[PBEsol+D3(BJ)] Zn₃CdSe₂STe [Pmm2, orthorhombic] (remark: doubtful: it includes the strain energy of another functional's geometry): mixing enthalpy with respect to Pmm2 Cd₄Se₂STe and Pmm2 Zn₄Se₂STe = 0.030 meV atom⁻¹
[DFT (PBE)] W2MoN3 [Cm], (010) surface, 4.3 Å film: mean nearest-neighbor separation = 2.092 Å, height difference between the highest and lowest nuclei in the film = 2.724 Å, shortest interatomic distance = 2.052 Å
[PET-OMat-S (machine-learned potential)] BeTiNi₂ [P4/mmm, tetragonal]: Hill shear modulus = 71.18 GPa, E_Hill = 186.4 GPa, elastic constant C11 = 216.6 GPa, elastic constant C12 = 132.2 GPa, elastic constant C13 = 128.2 GPa, elastic constant C33 = 261.9 GPa
[DFT (PBEsol)] silicon nitride, film with its surfaces parallel to the (0001) planes, thickness ≈ 7 Å, As substituted for the outermost N: E_vac − E_CBM = 4.2 eV
[DFT (r2SCAN)] Al₅GaNP₂As₃ [Cm, monoclinic]: CBM effective mass = 0.16 m_e
[DFT (PBEsol)] Cd5S2SeTe2 [Cm], neutral S vacancy (site 2 of 2), 30-atom cell: average outward displacement of the defect's nearest neighbors = -0.149 Å, maximum host-atom displacement = 0.823 Å
[DFT (LDA)] CoNi2Si6 [P-3m1], (10-10) surface, 9.8 Å film: E_vac − EF = 4.9 eV
[DFT (r2SCAN)] MgCuO3 [R-3], (0001) surface, 4.6 Å film: surface energy per unit area = 1.2 J m-2